Simulation summary

Cu [Fm-3m, cubic], atomic Br adsorbate on the (100)-oriented surface, surface: vicinal (9 -1 1) (no reconstruction), step-edge direction: [011], terrace width: 11.4 Å, coverage: 1 Br per 7.6 Å of step, adsorption site: step, coordination: 2 step-edge Cu / GGA-PBEsol / z − z(unrelaxed step edge): 1.67 Å / Δx from the unrelaxed step edge (+x towards the lower terrace): 0.96 Å / closest Br-Cu contact: 2.35 Å
fluorinated bixbyite Y2O3(111), with 3.1 F per nm², reaction Y(NMe2)* + F* + Ga(NMe2)3(g) → Y(NMe2)2* + GaF(NMe2)2(g) at a top Y atom (originally bonded to 3 O and 3 F), 1.94 nm² cell / RPBE//r2SCAN+rVV10 (remark: not checked against measurements; a state may be metastable) / reaction energy for uptake of the ligand: 1.87 eV
the reaction RuOF4* → RuOF3* + F* on Ru(0001) precovered with 23.6 B per nm², 1.02 nm² cell / harmonic transition-state theory on RPBE//rev-vdW-DF2 (remark: the layer has a lower arrangement that the search missed; the search may have missed a lower arrangement of the layer; may be too fast, as any rise to the separated fragments isn't counted) / log10 of the reactive sticking probability at 300 °C: 0.0
AlN(10-10), with one NH2 on each top Al and one H on each top N, band of the rock of CH3 bonded to C (mixed with the rock of CH3 bonded to N; the higher in wavenumber of 2 such; 2 modes per cell) at the reacting site after the step N-H* + Hf(NEtMe)4 → N-Hf(NEtMe)3* + HNEtMe, 0.9 nm² cell / r2SCAN+rVV10 (remark: noisy force constants; the product may have lower forms) / intensity-weighted average harmonic wavenumber: 1091 1/cm
H–Si(100)(2×1) with one Si–H bond per dimer atom, band of the C-C stretch of CH bonded to two C (mixed with the bend of CH bonded to two C; the 2nd highest in wavenumber of 4 such; one mode per cell) at the reacting site after the step Si-H* + SiPh(OMe)3 → Si-SiPh(OMe)2* + MeOH, in-plane cell area of 1.2 nm² / rev-vdW-DF2 (remark: the product may have lower forms) / harmonic normal-mode frequency: 1333 1/cm
zinc blende GaP, complex of the Ga vacancy and a H interstitial, charge 0, spin 1, about C3v symmetry, nucleus: P with 3 Ga at 2.34 to 2.36 Å, with the most spin, mean of 3 alike / HSE06 / atomic spin population (Voronoi partitioning): 0.441 electrons / l = 0 projected spin population in the atom's PAW sphere: 0.024 electrons / p-projected spin magnetization within the atom's PAW sphere: 0.242 electrons
scission of surface-bound CHCCHCHCO into surface-bound CHCHCCH and CO on Ir(100) / RPBE//rev-vdW-DF2 (remark: not checked against measurements) / energy of reaction with all species adsorbed separately: -0.98 eV
product complex of the gas-phase protolysis Cu(P(CH3)3)(acac) + HCl → Cu(P(CH3)3)Cl + Hacac, singlet; Hacac: acetylacetone (enol), acac: acetylacetonate / ωB97X-D3(BJ) / Cu–O distance (bond broken in the reaction): 3.76 Å / Cu–O Mayer BO (bond cleaved in the reaction): 0.00 / H–Cl distance (bond broken in the reaction): 5.37 Å / H–Cl Mayer BO (bond cleaved in the reaction): 0.00 / r(Cu–Cl) for the bond made in the reaction: 2.14 Å / Mayer bond order of the Cu–Cl bond formed in the reaction: 0.88
MgO [Fm-3m, cubic], complex of Na replacing Mg and the O vacancy, charge +1, atom: O with 5 Mg at 2.01 to 2.09 Å and 1 Na at 2.17 Å, 2.2 Å from the defect / HSE06 ΔSCF on r2SCAN geometries (remark: such values missed their lab check) / O 1s core-level binding energy shift from the defect-free crystal: -0.14 eV
HF-induced splitting of Hf(OH)3-OHf(OH)3 (HfO2 model cluster) at its Hf–O bond under aqueous conditions, without additional explicit water molecules, etchant 1 mol L⁻¹, route in which the metal binds the incoming group first / ωB97M-V/SMD//B3LYP-D4 (remark: this method missed its lab check; the metal has fewer neighbors than in many solids, so may react far more easily than its film; the metal may hold too few waters; ωB97M-V's barriers on metals are below measured ones; forms with a further bridge, which can be much lower, were left out) / ΔG‡ component at 25 °C from the electronic energy in vacuum: 50.0 kJ/mol / ΔΔG‡_solv (continuum model, 25 °C): 25.6 kJ/mol / ZPE part of the Gibbs barrier (25 °C): -11.1 kJ/mol / ΔH_therm contribution to ΔG‡(25 °C): -2.9 kJ/mol / −TΔS‡ at 25 °C: 6.7 kJ/mol
SiF3* → SiF2* + F* on Si/Ti-terminated Ti5Si3(0001) / r2SCAN+rVV10//rev-vdW-DF2 (remark: not checked against measurements; run without spin, with rev-vdW-DF2's change with spin added; the program warned about an electronic state) / energy of reaction with all species adsorbed separately: -0.85 eV
HfO2 [Pca2_1, orthorhombic], complex of N replacing O and a H interstitial, charge +1, spin 1/2, on the O site with 3 Hf at a mean 2.10 Å, about C1 symmetry, nucleus: N with 1 H at 1.02 Å and 3 Hf at 2.13 to 2.49 Å, part of the defect and with the most spin / DD-PBE0 on HSE06 geometries (remark: this charge is never the stable one; the electron may be partly the host's own) / ¹⁴N Fermi contact hyperfine constant: 16.8 MHz / ¹⁴N anisotropic hyperfine constant b (A∥ = a + 2b): 32.2 MHz / atomic spin population (Voronoi partitioning): 0.618 electrons
MoO2 on Mo3Si(110) with Si termination and an O precoverage of 8.9 per nm², in-plane cell area 1.35 nm² / optB88-vdW//rev-vdW-DF2 (remark: the same calculation in rev-vdW-DF2 missed its lab check on clean surfaces; the surface itself rearranges; the layer rearranges into a lower form than its reference; the layer has a lower arrangement that the search missed) / adsorption energy ΔE_ads (exothermic negative): -5.84 eV / shift in adsorption energy vs. the clean surface (positive if weaker): -0.09 eV
the gas-phase dissociative ionization e⁻ + Zr(OMe)4(NHMe2) → Zr(OMe)3(NHMe2) + OCH3⁺ (rearranged) + 2 e⁻ / ωB97M-V//ωB97X-D3(BJ) (remark: not checked against measurements) / thermochemical threshold at 0 K: 12.00 eV
metal-ferroelectric-metal stack of (001)-oriented Pca2_1 Hf0.5Zr0.5O2 and Si-terminated CoSi2(001) at zero bias, 8 cation planes thick, ordered alloy, fluorite-type CoSi2 strained to fit the film, abrupt single-domain model, polarization counted from cubic fluorite, with 1/2 O added for each outermost cation at its top interface, polarized away from the top interface / TASK on r2SCAN+rVV10 geometries (remark: not checked against measurements; the electrode is strained by up to 5.1%) / out-of-plane electric field E_film (negative if opposed to the polarization P): -5.4 MV/cm
the reaction Al(N(CH3)2)(Me-amd)* → Al(N(CH3)2)* + Me-amd* on Al/Ru-terminated RuAl(110), Me-amd: N,N'-dimethylacetamidinate / harmonic transition-state theory on optB88-vdW//rev-vdW-DF2 (remark: the same calculation in rev-vdW-DF2 missed its lab check on barriers) / log10 of the forward rate constant in s⁻¹ at 200 °C: 5.5 / log10 of the forward rate constant in s⁻¹ at 300 °C: 6.7 / log10 of the forward rate constant in s⁻¹ at 400 °C: 7.5 / log10(k_rev/s⁻¹) at 300 °C, per site at unit coverages: 10.1